DFT-r2SCAN run on orthorhombic BaCdS2 (101) (space group Pnma, no. 62) finished: E_vac − E_VBM = 4.89 eV